DFT results

Compound; System; Method; Remark; Average DOS within approximately ±0.4 eV of the Fermi level [states/eV per atom]
NiAs-type AlP; N(P), 1 in 24; DFT-HSE06; doubtful; 0.104